CrO6OsSr2 (R-3), at 600 K; r2SCAN+U; median free path of the heat carriers 1.7 nm; κ-weighted median phonon speed 2.7 km s⁻¹; median τ of heat-carrying phonons 0.84 ps